Crystal  Space group  System  Functional  Remark  Result
Y4HfN5  C2/m  -  Meep, on r²SCAN  -  wire-grid extinction ratio at 365 nm 12.1 dB; wire-grid transmittance at 365 nm 75 %
Lu6CoBi2  P-62m  gap: HSE06, wavelength: 365, period: 100, width: 30, height: 150  Meep, on PBEsol  -  wire-grid extinction ratio at 365 nm 30.5 dB; wire-grid transmittance at 365 nm 65 %
FeCo4Al  C2/m  -  Meep, on r²SCAN  -  wire-grid extinction ratio at 365 nm 30.2 dB; wire-grid transmittance at 365 nm 67 %
AgSnF6  P-1  -  Meep, on r²SCAN with the gap of HSE06  -  wire-grid extinction ratio at 365 nm 0.7 dB; wire-grid transmittance at 365 nm 90 %
Sc3Ni4Ge4  Immm  -  Meep, on r²SCAN  -  wire-grid extinction ratio at 365 nm 25.8 dB; wire-grid transmittance at 365 nm 65 %
Sc2Pd3Si2  Pbam  -  Meep, on r²SCAN  -  wire-grid extinction ratio at 365 nm 28.3 dB; wire-grid transmittance at 365 nm 65 %
Hf2CuSi2  C2/m  gap: HSE06, wavelength: 365, period: 100, width: 30, height: 150  an index that was given by hand  with an index that was given by hand  wire-grid extinction ratio at 365 nm 31.0 dB; wire-grid transmittance at 365 nm 67 %; film's refractive index n at 365 nm 2.35; film's extinction coefficient k at 365 nm 3.08
Cu2HgIn2  P4/mbm  -  Meep, on r²SCAN  -  wire-grid extinction ratio at 365 nm 20.7 dB; wire-grid transmittance at 365 nm 72 %
HgGaSbTe  R3m  gap: HSE06, wavelength: 365, period: 100, width: 30, height: 150  an index that was given by hand  with an index that was given by hand  wire-grid extinction ratio at 365 nm 30.8 dB; wire-grid transmittance at 365 nm 65 %; film's refractive index n at 365 nm 3.08; film's extinction coefficient k at 365 nm 2.07
ZrGa4C4  P-3m1  -  Meep, on r²SCAN  -  wire-grid extinction ratio at 365 nm 16.3 dB; wire-grid transmittance at 365 nm 74 %
Hf3CS3  R3m  -  Meep, on r²SCAN  -  wire-grid extinction ratio at 365 nm 19.2 dB; wire-grid transmittance at 365 nm 68 %
ruthenium(VI) oxide  P6_322  -  Meep, on r²SCAN  -  wire-grid extinction ratio at 365 nm 18.1 dB; wire-grid transmittance at 365 nm 64 %
AgZn6Ga6  Immm  -  Meep, on r²SCAN  -  wire-grid extinction ratio at 365 nm 28.7 dB; wire-grid transmittance at 365 nm 83 %
YNi5B2  Immm  -  Meep, on r²SCAN  -  wire-grid extinction ratio at 365 nm 24.5 dB; wire-grid transmittance at 365 nm 66 %
Sc3AlO  Pm-3m  -  Meep, on r²SCAN  -  wire-grid extinction ratio at 365 nm 20.0 dB; wire-grid transmittance at 365 nm 63 %
LiFeP  P4/nmm  gap: HSE06, wavelength: 365, period: 100, width: 30, height: 150  Meep, on r²SCAN  -  wire-grid extinction ratio at 365 nm 17.6 dB; wire-grid transmittance at 365 nm 65 %